Computed values

Crystal; Symmetry; Functional; Cell volume per atom [Å³/atom]
HfNb5N6; P-6m2; PBEsol; 10.6